Calculated properties

At the PBEsol on r²SCAN geometries level, diffusion of the Cr_Ti-V_Ti complex in tetragonal Ti2CN (I41/amd, no. 141) (an ordered alloy) (remark: the same calculation in r2SCAN missed its lab check; diffusion in real samples may be far faster) shows a diffusion activation energy at the equilibrium vacancy concentration, bulk Ti reference of 10.06 eV.

At the PBEsol on r²SCAN geometries level, Si migration by the vacancy mechanism in Ni2Al3 (P-3m1) (on Al's site, paired with a vacancy of Al, rich limits set by the pure elements or spontaneous vacancies, ignoring other compounds) (remark: the same calculation in r2SCAN missed its lab check; diffusion in real samples may be far faster) shows an activation energy of diffusion with equilibrium vacancies, Ni-rich of 3.00 eV and an activation energy of diffusion with equilibrium vacancies, Al-rich of 4.04 eV.

According to RPBE on r²SCAN geometries, Y migration by the vacancy mechanism in Ni3Si (Pm-3m) (on Ni's site, paired with a vacancy of Ni, rich limits set by the pure elements or spontaneous vacancies, ignoring other compounds) (remark: the same calculation in r2SCAN missed its lab check; diffusion in real samples may be far faster) has an activation energy of diffusion with equilibrium vacancies, Ni-rich of 1.94 eV and an activation energy of diffusion with equilibrium vacancies, Si-rich of 1.37 eV.

According to RPBE on r²SCAN geometries, Ca diffusing by the vacancy mechanism in cubic hafnium mononitride (HfN) (Fm-3m, no. 225) (on Hf's site, paired with a vacancy of Hf, rich limits set by the pure elements or spontaneous vacancies, ignoring other compounds) (remark: the same calculation in r2SCAN missed its lab check; diffusion in real samples may be far faster) has an activation energy of diffusion with equilibrium vacancies, Hf-rich of 5.14 eV and an activation energy of diffusion with equilibrium vacancies, N-rich of 4.38 eV.

According to RPBE on r²SCAN geometries, Mg diffusing by the vacancy mechanism in cubic AlMo3 (Pm-3n, no. 223) (on Mo's site, paired with a vacancy of Mo, rich limits set by the pure elements or spontaneous vacancies, ignoring other compounds) (remark: the same calculation in r2SCAN missed its lab check; an upper bound; diffusion in real samples may be far faster) has an activation energy of diffusion with equilibrium vacancies, Mo-rich of 5.62 eV and an activation energy of diffusion with equilibrium vacancies, Al-rich of 5.31 eV.

According to RPBE on r²SCAN geometries, Ti diffusing by the vacancy mechanism in hexagonal palladium silicide (Pd2Si) (P-62m, no. 189) (on Pd's site, paired with a vacancy of Pd, rich limits set by the pure elements or spontaneous vacancies, ignoring other compounds) (remark: the same calculation in r2SCAN missed its lab check; diffusion in real samples may be far faster) has an activation energy of diffusion with equilibrium vacancies, Pd-rich of 2.64 eV and an activation energy of diffusion with equilibrium vacancies, Si-rich of 1.65 eV.

At the RPBE on r²SCAN geometries level, Be diffusing by the vacancy mechanism in cubic elemental silver (Ag) (Fm-3m, no. 225) (on Ag's site, paired with a vacancy of Ag) (remark: the same calculation in r2SCAN missed its lab check on differences between solutes) shows a Q with thermal equilibrium vacancies of 0.87 eV and a diffusion activation energy at constant vacancy concentration of 0.23 eV.

According to PBEsol on r²SCAN geometries, La diffusing by the vacancy mechanism in hexagonal tantalum mononitride (TaN) (P-62m, no. 189) (on Ta's site, paired with a vacancy of Ta, rich limits set by the pure elements or spontaneous vacancies, ignoring other compounds) (remark: the same calculation in r2SCAN missed its lab check; may not be converged with the cell's size; a structure wasn't relaxed in its final electronic state; diffusion in real samples may be far faster) has an activation energy of diffusion with equilibrium vacancies, Ta-rich of 7.84 eV and an activation energy of diffusion with equilibrium vacancies, N-rich of 5.15 eV.

At the optB86b-vdW on r²SCAN geometries level, Mo diffusing by the vacancy mechanism in orthorhombic dinickel silicide (Ni2Si) (Pnma, no. 62) (on Ni's site, paired with a vacancy of Ni, axes b < a < c, rich limits set by the pure elements or spontaneous vacancies, ignoring other compounds) (remark: the same calculation in r2SCAN missed its lab check; diffusion in real samples may be far faster) shows an activation energy of diffusion with equilibrium vacancies, Ni-rich of 2.81 eV and an activation energy of diffusion with equilibrium vacancies, Si-rich of 2.00 eV.

At the DFT (r2SCAN) level, Cr diffusing by the vacancy mechanism in tetragonal molybdenum disilicide (MoSi2) (I4/mmm, no. 139) (on Mo's site, paired with a vacancy of Mo, rich limits set by the pure elements or spontaneous vacancies, ignoring other compounds) (remark: this method missed its lab check; may not be converged with the cell's size; an upper bound; diffusion in real samples may be far faster) shows an activation energy of diffusion with equilibrium vacancies, Mo-rich of 10.34 eV and an activation energy of diffusion with equilibrium vacancies, Si-rich of 8.92 eV.

According to RPBE on r²SCAN geometries, Zn diffusing by the vacancy mechanism in tetragonal dititanium nitride (Ti2N) (P42/mnm, no. 136) (on Ti's site, paired with a vacancy of Ti, rich limits set by the pure elements or spontaneous vacancies, ignoring other compounds) (remark: the same calculation in r2SCAN missed its lab check; diffusion in real samples may be far faster) has an activation energy of diffusion with equilibrium vacancies, Ti-rich of 5.29 eV and an activation energy of diffusion with equilibrium vacancies, N-rich of 3.51 eV.

According to RPBE on r²SCAN geometries, Pt diffusing by the vacancy mechanism in hexagonal titanium diboride (TiB2) (P6/mmm, no. 191) (on Ti's site, paired with a vacancy of Ti, rich limits set by the pure elements or spontaneous vacancies, ignoring other compounds) (remark: the same calculation in r2SCAN missed its lab check; may not be converged with the cell's size; diffusion in real samples may be far faster) has an activation energy of diffusion with equilibrium vacancies, Ti-rich of 9.31 eV and an activation energy of diffusion with equilibrium vacancies, B-rich of 6.21 eV.